We ran HSE06 hybrid DFT on Al3 Co1 Ni2 Pt2 (R3m) and found that its net magnetization is 0.33 μB per atom.